We ran rVV10 on Br_S in 1T-titanium disulfide in P-3m1, No. 164 (dopant: Br, 25%) and found that its density of states within about 0.4 eV of the Fermi level is 0.689 states/eV per atom.
We ran PBEsol on Pb_Ge in Heusler FeCo2Ge (dopant: Pb, 25%) and found that its density of states within about 0.4 eV of the Fermi level is 1.103 states/eV per atom, its spin polarisation near the Fermi level is -64.70 %, its net spin moment of the cell is 21.08 μB and its largest spin moment on one atom is 2.778 μB.
We ran r2SCAN+rVV10 on Al_Ni in Mn5 Ni1 in P-62m, No. 189 (dopant: Al, 16.7%) and found that its density of states within about 0.4 eV of the Fermi level is 1.155 states/eV per atom.
When S8 Zr5 in R-3m, No. 166 is calculated with HSE06, the density of states within about 0.4 eV of the Fermi level is 0.274 states/eV per atom.
When WPt6Ag in P4/mmm is calculated with MS-B86bl, the density of states within about 0.4 eV of the Fermi level is 0.678 states/eV per atom.
When AlGe13C2 in Cm (middle pair) is calculated with PBEsol, the density of states within about 0.4 eV of the Fermi level is 0.171 states/eV per atom and the interaction energy of the pair (negative for attraction) is -0.054 eV.
When Al_Pt^{×} in Al1 Mo6 Pt1 in P-4m2, No. 115 (32-site supercell) is calculated with PBEsol, the density of states within about 0.4 eV of the Fermi level is 0.677 states/eV per atom.
We ran optB88-vdW on Ag3 Au4 In2 in C2/m, No. 12 and found that its density of states within about 0.4 eV of the Fermi level is 0.307 states/eV per atom.
We ran r2SCAN on Zn_Co in dicobalt boride in I4/mcm, No. 140 (1/16 substitution) and found that its density of states within about 0.4 eV of the Fermi level is 0.659 states/eV per atom, its spin polarisation near the Fermi level is -60.40 %, its net spin moment of the cell is 18.67 μB and its largest spin moment on one atom is 1.521 μB.
When Ge4 Hf1 Nb3 Pt4 in Pm, No. 6 is calculated with r2SCAN, the density of states within about 0.4 eV of the Fermi level is 0.517 states/eV per atom and the energy of mixing from HfPtGe and NbPtGe in the Pnma structure is -0.208 meV/atom.
We ran SOGGA11 on Va_Mo^{×} (site 3 of 3) in Ag1 Mo5 Nb1 Pt1 in Pmm2, No. 25 (32-site supercell) and found that its density of states within about 0.4 eV of the Fermi level is 0.972 states/eV per atom.
When Ni_Pt (site 1 of 3) in Al1 Pt5 in Cmmm, No. 65 (1/30 substitution) is calculated with EV93, the density of states within about 0.4 eV of the Fermi level is 0.748 states/eV per atom, the net spin moment of the cell is 0.017 μB and the largest spin moment on one atom is 0.002 μB.
We ran r2SCAN+D3(BJ) on Va_Se^{×} (site 7 of 7) in ordered HfSe1.75Te0.25 in P3m1, No. 156 (36-site supercell) and found that its density of states within about 0.4 eV of the Fermi level is 0.304 states/eV per atom.
We ran r2SCAN+rVV10+SOC on Ga3 La2 Rh4 Zn1 in P-4m2, No. 115 and found that its density of states within about 0.4 eV of the Fermi level is 0.464 states/eV per atom.
We ran rVV10 on Va_Pt^{×} in Pt1 S1 Te1 in C2/m, No. 12 (36-site supercell) and found that its density of states within about 0.4 eV of the Fermi level is 0.322 states/eV per atom.
We ran r2SCAN on Fe1 La2 Mg1 S6 in R-3, No. 148 and found that its density of states within about 0.4 eV of the Fermi level is 0.437 states/eV per atom, its spin polarisation near the Fermi level is -76.15 % and its largest spin moment on one atom is 1.828 μB.
When Al5 Co6 Ti1 in Cmmm, No. 65 is calculated with HSE06, the density of states within about 0.4 eV of the Fermi level is 0.406 states/eV per atom.
When Pd2 Pu1 Si2 in Fmmm, No. 69 is calculated with r2SCAN, the density of states within about 0.4 eV of the Fermi level is 0.967 states/eV per atom and the largest spin moment on one atom is 4.975 μB.
When Cu2 Ni6 Pb11 Sn1 in Pm, No. 6 is calculated with r2SCAN, the density of states within about 0.4 eV of the Fermi level is 0.492 states/eV per atom.
We ran PBEsol on ordered Ba0.25Ca0.25Sr0.5Cd in Pm, No. 6 and found that its density of states within about 0.4 eV of the Fermi level is 0.848 states/eV per atom and its energy of mixing from BaSrCd2 and CaSrCd2 in the R3m structure is 2.089 meV/atom.
We ran HSE06 on Cd_Li in Li1 Ni2 P2 in I4/mmm, No. 139 (1/5 substitution) and found that its density of states within about 0.4 eV of the Fermi level is 0.356 states/eV per atom.
When Hf_W (site 3 of 3) in C4 Ti5 W3 in R3m, No. 160 (1/12 substitution) is calculated with PBEsol (remark: doubtful: the average over energy may be far from the value at the Fermi level itself, and can even change the other way), the density of states within about 0.4 eV of the Fermi level is 0.660 states/eV per atom.
We ran mBEEF on VMoPtNi in Pmmm and found that its density of states within about 0.4 eV of the Fermi level is 0.818 states/eV per atom.
We ran SCAN+rVV10 on Ir2 Sn3 Ti3 in P-62m, No. 189 and found that its density of states within about 0.4 eV of the Fermi level is 0.679 states/eV per atom.
When a neutral Mn vacancy (4-fold site) in Y3Mn3S8 in R-3m (28-atom cell) is calculated with N12 (remark: not the ground state), the density of states within about 0.4 eV of the Fermi level is 0.255 states/eV per atom, the spin polarisation near the Fermi level is 59.15 %, the net spin moment of the cell is 21 μB and the largest spin moment on one atom is 4.055 μB.
When Br2 Ca3 Cu2 O4 in I4/mmm, No. 139 is calculated with mTASK, the density of states within about 0.4 eV of the Fermi level is 0.123 states/eV per atom.
We ran r2SCAN-L on Al6 Cu1 Pt3 in P3m1, No. 156 and found that its density of states within about 0.4 eV of the Fermi level is 0.184 states/eV per atom.
We ran HSE06 on Ni3 Pd2 in Pm, No. 6 and found that its density of states within about 0.4 eV of the Fermi level is 0.324 states/eV per atom, its spin polarisation near the Fermi level is -33.09 % and its largest spin moment on one atom is 1.296 μB.
We ran HSE06 on B_C in C1 Ga1 Ti2 in R3m, No. 160 (1/7 substitution) and found that its density of states within about 0.4 eV of the Fermi level is 0.284 states/eV per atom.
We ran GFN1-xTB (tight binding) on P_B^{×} (site 5 of 6) in As1 B6 N3 P2 in P3m1, No. 156 (48-site supercell) and found that its density of states within about 0.4 eV of the Fermi level is 0.025 states/eV per atom.
When Sc_i^{×} in Hf1 Sb1 Sc1 in P4/nmm, No. 129 (24-site supercell) is calculated with TM, the density of states within about 0.4 eV of the Fermi level is 0.832 states/eV per atom.
When Al_In in In1 Ir2 W1 in P4/mmm, No. 123 (1/8 substitution) is calculated with SOGGA, the density of states within about 0.4 eV of the Fermi level is 0.459 states/eV per atom.